DFT results

With phonons alone in PBEsol, with the spins held in order, at 300 K, we obtain for Mn3Sn2Ge (P6/mmm) a phonon-limited mean free path of electrons at 300 K of 16.2 nm and a phonon-limited resistivity at 300 K of 11.22 μΩ cm.

With phonons alone in PBEsol, with the spins held in order, at 300 K, we obtain for orthorhombic Fe13 Pt3 (Amm2, No. 38) a phonon-limited mean free path of electrons at 300 K of 22.6 nm and a phonon-limited resistivity at 300 K of 8.41 μΩ cm.

With phonons alone in PBEsol, with the spins held in order, at 300 K, we obtain for orthorhombic Fe5 Ir1 (Cmmm, No. 65) a phonon-limited mean free path of electrons at 300 K of 7.4 nm and a phonon-limited resistivity at 300 K of 11.42 μΩ cm.

With phonons alone in PBEsol, with the spins held in order, at 300 K, we obtain for monoclinic Co1 Fe3 Ga1 (Cm, No. 8) a phonon-limited mean free path of electrons at 300 K of 15.0 nm and a phonon-limited resistivity at 300 K of 13.62 μΩ cm.

With phonons alone in PBEsol, with the spins held in order, at 300 K, we obtain for triclinic Co5 Fe5 Mo2 Y1 (P-1, No. 2) a phonon-limited mean free path of electrons at 300 K of 2.9 nm and a phonon-limited resistivity at 300 K of 67.85 μΩ cm.

Calculations on Fe3Si (Fm-3m) with phonons alone in PBEsol, with the spins held in order, at 300 K yield a phonon-limited mean free path of electrons at 300 K of 4.9 nm.

Calculations on Fe13Ir3 (P4/mmm) with phonons alone in PBEsol, with the spins held in order, at 300 K yield a phonon-limited mean free path of electrons at 300 K of 7.4 nm and a phonon-limited resistivity at 300 K of 15.97 μΩ cm.

Calculations on Fe3Ir (Fm-3m) with phonons alone in PBEsol, with the spins held in order, at 300 K yield a phonon-limited mean free path of electrons at 300 K of 8.2 nm and a phonon-limited resistivity at 300 K of 18.13 μΩ cm.

With phonons alone in PBEsol, with the spins held in order, at 300 K, we obtain for orthorhombic B2 Fe1 Mn1 (Amm2, No. 38) a phonon-limited mean free path of electrons at 300 K of 7.3 nm and a phonon-limited resistivity at 300 K of 21.92 μΩ cm.

Calculations on cubic Ge3 Pu1 (Pm-3m, No. 221) with phonons alone in PBEsol, with the spins held in order, at 300 K yield a phonon-limited mean free path of electrons at 300 K of 3.4 nm and a phonon-limited resistivity at 300 K of 60.66 μΩ cm.

Calculations on cubic Fe3 Rh1 (Fm-3m, No. 225) with phonons alone in PBEsol, with the spins held in order, at 300 K yield a phonon-limited mean free path of electrons at 300 K of 19.9 nm and a phonon-limited resistivity at 300 K of 7.51 μΩ cm.

With phonons alone in PBEsol, with the spins held in order, at 300 K, we obtain for orthorhombic B3 Co1 Mn1 (Cmcm, No. 63) a phonon-limited mean free path of electrons at 300 K of 3.0 nm and a phonon-limited resistivity at 300 K of 63.23 μΩ cm.

Calculations on orthorhombic Al1 Co2 Gd2 (Immm, No. 71) with phonons alone in PBEsol, with the spins held in order, at 300 K yield a phonon-limited mean free path of electrons at 300 K of 3.0 nm and a phonon-limited resistivity at 300 K of 66.96 μΩ cm.

With phonons alone in PBEsol, with the spins held in order, at 300 K, we obtain for rhombohedral Co5 Fe12 Y2 (R-3m, No. 166) a phonon-limited mean free path of electrons at 300 K of 3.6 nm and a phonon-limited resistivity at 300 K of 94.09 μΩ cm.

Calculations on C14 HfFe2 (P63/mmc) with phonons alone in PBEsol, with the spins held in order, at 300 K yield a phonon-limited mean free path of electrons at 300 K of 3.7 nm and a phonon-limited resistivity at 300 K of 48.90 μΩ cm.

With phonons alone in PBEsol, with the spins held in order, at 300 K, we obtain for orthorhombic Al1 B2 Fe6 (Immm, No. 71) a phonon-limited mean free path of electrons at 300 K of 5.3 nm and a phonon-limited resistivity at 300 K of 59.52 μΩ cm.